LuRh2PtB [P4/mmm] / r2SCAN / volume 14.6 Å³ per atom
Rb2Cd2F4BrCl [I4mm] / PET-MAD-S 1.6 (machine-learned potential) / volume 23.6 Å³ per atom
In4AlAsBi4 [R3m] / PBEsol / shear modulus (Hill average) 15.40 GPa / Young's modulus (Hill average) 40.88 GPa / elastic constant C11 61.71 GPa / elastic constant C12 30.69 GPa / elastic constant C13 25.78 GPa / elastic constant C33 67.42 GPa
CsRb2PF6 [R3] / PBEsol (remark: doubtful: two programs disagree under PBEsol) / mean electron effective mass 1.75 electron masses
Ni2AuAl [P4/mmm] / LDA / mean Fermi velocity 2.633 10⁵ m/s
Li3AgSn2O6 [P21] / SevenNet-0 (machine-learned potential) / shear modulus (Hill average) 18.79 GPa / Young's modulus (Hill average) 50.69 GPa / Poisson's ratio (Hill average) 0.349 / longitudinal speed of sound in a polycrystal 4.226 km/s / transverse speed of sound in a polycrystal 2.038 km/s / elastic Debye temperature 282.1 K
Mg3Zn5S7Se [P3m1] / DD-r²SCANH / theoretical smallest direct gap 3.654 eV
Ca3SeC3 [Cmmm], +0.5% uniaxial strain along [010] / r2SCAN / volume 21.1 Å³ per atom
MgZnIn [F-43m] / rMS-RPBEl / density of states within about 0.4 eV of the Fermi level 0.349 states/eV per atom
AgNa2BiBr6 [R3] / DD-PBE0 / theoretical band gap 3.90 eV
ordered Zr0.5Ti0.5CoCuIn [P-4m2], -0.8% isotropic strain within the (110) plane / PET-MAD-S 1.6 (machine-learned potential) / volume 14.9 Å³ per atom
selenium monosulfide [P1], +1.5% isotropic strain within the (010) plane / PBEsol+D3+SOC / theoretical band gap 1.57 eV
CV2 [P-3m1], uniaxial ε_[11-20] = +2.4%, ε⊥ = 0 / PBEsol (remark: without LO-TO splitting) / highest zone-center phonon frequency 704 cm⁻¹
AlB2As2Sb [Imm2], constrained to the GaB2As2Sb lattice / HSE06 / density of states within about 0.2 eV of the Fermi level 0.032 states/eV per atom
SrPbO2 [P4mm] / AFQMC / cohesive energy 4.599 eV/atom
BaSrTeBr2 [P2/m] / r²SCAN+D3(BJ) / theoretical band gap 2.99 eV